rhombohedral AgRhF₆ in #148, Cu on the Ag site, 1 in 4 by DFT-PBEsol -> substitution energy -0.80 eV
tetragonal Al₅Ir₄Nb in #123, Sn on the Al site (site 3 of 3), 1 in 20 by OFR2 (remark: doubtful: it includes the strain energy of another functional's geometry) -> substitution energy 2.97 eV
monoclinic niobium(V) iodide in #14, S on the I site (site 2 of 5), 1 in 20 by rVV10 -> substitution energy 0.84 eV
hexagonal In₂RuHf₆ in #189, Ga on the In site, 1 in 6 by DFT-PBEsol -> substitution energy -0.61 eV
Al5As3Sb2 in Cm, Te substituting for As (site 1 of 2), 1 in 15 by LAK (remark: doubtful: it includes the strain energy of another functional's geometry) -> substitution energy 1.53 eV
monoclinic RhNb in #10, Ti on the Nb site (site 1 of 2), 1 in 12 by BEEF-vdW (remark: doubtful: it includes the strain energy of another functional's geometry) -> substitution energy -0.48 eV
trigonal AlCo₂Si₂ in #164, Li on the Co site, 1 in 12 by hybrid DFT (HSE06) -> substitution energy 0.89 eV
Mn2CoAl3 in P4/mmm, Cd substituting for Al (12-fold site), 1 in 12 by DFT (LDA) (remark: doubtful: it includes the strain energy of another functional's geometry) -> substitution energy 1.59 eV
monoclinic Nb₃TaZr₂N₆ in #6, O on the N site (next to 3 Nb and 3 Zr), 1 in 12 by DFT (r2SCAN) -> substitution energy -1.38 eV
tetragonal V₂Ti₂GeSi in #99, Hf on the vanadium site, 1 in 8 by DFT (LDA) (remark: doubtful: it includes the strain energy of another functional's geometry) -> substitution energy 0.74 eV
3R-moly disulfide, Sb on the S site (site 2 of 2), 1 in 32 by vdW-DF (remark: doubtful: it includes the strain energy of another functional's geometry) -> substitution energy 2.74 eV
trigonal ZnPbS₂ in #156, Se on the S site (site 4 of 4), 1 in 16 by PBEsol+D3 (remark: doubtful: it includes the strain energy of another functional's geometry) -> substitution energy 0.24 eV
rhombohedral Al₃Ga₂As₂Sb₃ in #160, In on the Al site (next to 3 As and 1 Sb), 1 in 12 by DFT-PBEsol -> substitution energy 0.19 eV
Mo3SnS6Se2 in P3m1, As substituting for S (site 2 of 6), 1 in 18 by DFT (r2SCAN) (remark: doubtful: it includes the strain energy of another functional's geometry) -> substitution energy 1.65 eV
trigonal Al₃Cu₂ in #164, Pb on the Cu site, 1 in 12 by LAK (remark: doubtful: it includes the strain energy of another functional's geometry) -> substitution energy 3.90 eV
tetragonal MgCa₂Ba in #123, Cu on the Mg site, 1 in 8 by DFT-PBEsol -> substitution energy 0.44 eV
pyrochlore Mn₂Sc₂O₇, Y on the Sc site, 1 in 8 by r2SCAN+rVV10 -> substitution energy -0.39 eV
orthorhombic Al₈Cu₃Co₄Ir in #25, Li on the Cu site (next to 8 Al, 5 Cu and 1 Ir), 1 in 6 by DFT (LDA) (remark: doubtful: it includes the strain energy of another functional's geometry) -> substitution energy 0.07 eV
orthorhombic Pt₂Y₃Si₃ in #63, Al on the Si site (9-fold site), 1 in 18 by DFT-PBEsol -> substitution energy 1.03 eV
In4GaAl3N8 in Pm, Sc substituting for In (site 2 of 4), 1 in 8 by DFT-PBEsol -> substitution energy -3.43 eV
HfTi2Ni2Si3 in Pm, Mn substituting for Ni (5-fold site), 1 in 8 by hybrid DFT (HSE06) -> substitution energy 1.80 eV
SnGe8Si3 in P3m1, As substituting for Ge (site 1 of 8), 1 in 32 by DFT (LDA) (remark: doubtful: it includes the strain energy of another functional's geometry) -> substitution energy 0.41 eV
monoclinic VTeSe₄ in #12, Po on the Te site, 1 in 6 by rVV10 -> substitution energy -0.04 eV
C15 Cr₂Nb, Si on the Cr site, 1 in 16 by hybrid DFT (HSE06) (remark: doubtful: it includes the strain energy of another functional's geometry) -> substitution energy -3.16 eV